Calculated properties

PBE0-D3(BJ)/SMD//B3LYP-D4 predicts that the aqueous cleavage of the Si-O bond of Si(OH)3-OSi(OH)3 (a cluster model of SiO2) by F⁻ (no further explicit waters, etchant at 1 mol/L, associative path) (remark: this method missed its lab check; the change with temperature is unreliable; with so few waters the separated reactants lie too high, so the etchant seems too reactive) has a base-10 logarithm of the per-bond Eyring rate in s⁻¹ at 80 °C and an etchant concentration of 1 mol L⁻¹ of 5.8.
LAK on r2SCAN geometries predicts that an O atom (bonded to 4 In; 3.00 Å from the defect) at an O vacancy holding one H (charge +1; as H on metal; the missing O was bonded to 3 In; nearest metals In at 2.1 Å, In at 2.3 Å, In at 2.6 Å, In at 2.9 Å and In at 3.3 Å) in amorphous In-Ga-Zn oxide (In:Ga:Zn = 5:1:6) (remark: such values missed their lab check; a learned potential made the glass) has a ¹⁷O C_Q of -1.46 MHz.
ωB97M-V/C-PCM//B3LYP-D4 gives the wet-etch step in which aqueous F⁻ breaks the Si-Cl bond of Si(SiH3)3-Cl (a model cluster for silicon previously etched with a halogen) (explicit solvation by 2 further H2O, 1 mol dm⁻³ etchant, by an associative mechanism) (remark: this method missed its lab check; rough, as its top isn't a saddle) a largest free energy barrier at 25 °C measured from the reactants or any preceding minimum of 31.2 kJ/mol and a base-10 logarithm of the per-bond Eyring rate in s⁻¹ at 25 °C and an etchant concentration of 1 mol L⁻¹ of 7.3.
r2SCAN molecular dynamics gives one impact of a neutral 5 eV H atom on amorphous SiO2 with 1.4 free OH groups per nm² (target at 0 K, bombarded at normal incidence, line of incidence 0.34 Å from O (0.6 Å below the surface) and 1.46 Å from Si (1.2 Å below), depth zero at the highest host atom, negative on the vacuum side) (remark: one trajectory, not a mean; a learned potential made the glass) a distance from the projectile to the nearest atom at 12.4 fs of 1.69 Å, a distance from the projectile to the nearest atom at 14.7 fs of 2.36 Å, a distance from the projectile to the nearest atom at 17 fs of 2.85 Å and a distance from the projectile to the nearest atom at 19.3 fs of 3.13 Å.
PBE0-D3(BJ)//ωB97X-D3(BJ) predicts that the gas-phase ion-pair formation e⁻ + Ru(C2Me2)(CO)4 → Ru(CO)4⁻ + MeC≡CMe⁺ + e⁻ (C2Me2: 2-butyne) (remark: not checked against measurements) has a thermodynamic threshold energy at 0 K of 8.30 eV.
ωB97M-V//ωB97X-D3(BJ) gives gaseous Cu(OH)2 (name: dihydroxocopper) (remark: not checked against measurements; the double hybrid and the other functionals disagree) an EA (vertical) of 2.33 eV, an electron affinity E(optimized neutral) − E(optimized anion) of 2.53 eV and an anion VDE of 2.92 eV.
transition-state theory on rev-vdW-DF2//r2SCAN+rVV10 predicts that the reaction O-H* + TiCl4 → O-TiCl3* + HCl on amorphous TiO2 surface bearing 4.1 OH groups per nm² (lateral cell area 1.46 nm², under 10 Pa of gas) (remark: this method missed its lab check on sticking probabilities; a higher saddle may lie on the way; one patch of a glass that a learned potential made) has a base-10 logarithm of the reverse rate coefficient in s⁻¹ at 250 °C of 10.8 and a lg of the reactive collision probability at the surface at 250 °C of 0.0.
PBEsol ΔSCF on r2SCAN geometries predicts that the oxygen–vacancy complex (O(Se)–V(Se)) in 2H-tungsten diselenide (2H polytype, at the measured lattice, charge 0, atom: O with 3 W at 2.05 Å, part of the defect) (remark: such values missed their lab check) has a ΔE_B(O 1s) relative to O_Se (q = 0) of -0.01 eV.
a collision-limit estimate on ωB97M-V//PBE0-D3(BJ) gives the gas-phase reaction [Al(SMe)3]2 → 2 Al(SMe)3 (remark: not checked against measurements) an upper limit of log10 k∞ (k∞ in s⁻¹) at 200 °C of 1.3, an upper limit of log10 k∞ (k∞ in s⁻¹) at 300 °C of 4.4 and an upper limit of log10 k∞ (k∞ in s⁻¹) at 400 °C of 6.6.
transition-state theory on r2SCAN+rVV10 gives the reaction [CH3O3S]* + HfCl4 → Cl* + [CH3O3S]HfCl3 at a full inhibitor layer of methanesulfonic acid (bound by MeSO3H + NH2* → CH3SO3* + NH3; 3.4 per nm²) on a-Si3N4 with 4.3 NH2/nm² and 4.3 NH/nm² (lateral cell area 1.16 nm², under 10 Pa of gas) (remark: not checked against measurements; from a constrained structure, not a true saddle; its edge-sharing tetrahedra may be unusually reactive; one patch of a glass that a learned potential made; the slab has a lower form; with estimated vibrations) a k_B T² d ln k/dT for the reaction from the adsorbed state at 250 °C of 2.01 eV, a log10 A (s⁻¹), reaction from the adsorbed state, 250 °C of 13.1, a common logarithm of the forward reaction rate coefficient (per second, from the adsorbed state) at 250 °C of -6.3, a base-10 logarithm of the reverse rate coefficient in s⁻¹ at 250 °C of 2.0 and a lg of the reactive collision probability at the surface at 250 °C of -10.1.
PBE0-D3(BJ)//ωB97X-D3(BJ) gives the gas-phase dissociative electron attachment e⁻ + ScCl3(PH3) → ScCl2(PH3) + Cl⁻ (remark: not checked against measurements) a thermodynamic threshold energy at 0 K of 1.65 eV.
r2SCAN gives silver at an interstitial site (Ag(i)) in carbon [Fd-3m, #227] (in the lowest-energy configuration along its migration path) (remark: this method missed its lab check) a trace of the relaxation volume tensor for q = +1, E_F at the VBM of 24.4 Å³ and a trace of the relaxation volume tensor for q = +1, E_F at the CBM of 25.2 Å³.
r2SCAN with a full core hole gives an O atom (of a hydroxyl; neighbours Zn at 1.95 Å (which has 4 O), Zn at 2.07 Å (4 O), In at 2.35 Å (6 O); H at 0.969 Å; 0.97 Å from the defect) at interstitial H (charge +1; as a hydroxyl; nearest metals Zn at 2.4 Å, Zn at 2.5 Å, In at 2.7 Å, Ga at 3.5 Å and In at 3.6 Å) in low-density amorphous structure of InGaZnO4 at 5.24 grams per cubic centimetre (remark: such values missed their lab check; a learned potential made the glass) an O K-edge NEXAFS onset shift referenced to the same atom without the defect of 2.01 eV and a ΔE_centroid (O K-edge XAS, relative to the same atom without the defect) of 0.55 eV.
ωB97M-V//ωB97X-D3(BJ) gives the gas-phase dissociation IrCp(C2Me2)⁺ → IrCp + MeC≡CMe⁺ (C2Me2: 2-butyne) (remark: not checked against measurements) a fragmentation energy at 0 K of 6.27 eV.
PBEsol gives randomly placed Al vacancies in Al3Lu [Pm-3m] (5.8 per 100 lattice sites, or 8% of the Al sites) a D_calc of 5.77 g/cm^3 and a volumetric strain with respect to the ideal crystal with an equal number of sites (error bar of at least 0.5 percentage points) of -0.5 %.
ωB97M-V//ωB97X-D3(BJ) predicts that the reaction WFCl3(g) + e⁻ → WCl3⁺(g) + F(g) + 2e⁻ (remark: not checked against measurements; a ground state's spin is unsure) has a thermodynamic threshold energy at 0 K of 13.39 eV.